{"formula": "Ti3Be7Si2", "sg": "C2", "case": "spin-orbit: if heavy", "xc": "phonons alone in r²SCAN, at 300 K", "intrinsic (phonon-limited) resistivity ρ at room temperature [μΩ-cm]": 36.50, "r2SCAN electron mean free path at room temperature, including any spin-orbit correction [nm]": 18.4}
{"formula": "Ag2In2Te3S", "sg": "C2", "xc": "phonons at Γ and the response to a field (r²SCAN+rVV10)", "DC dielectric constant specified in the AMSET settings": 11.9, "effective polar optical phonon energy ħω_po [meV]": 20}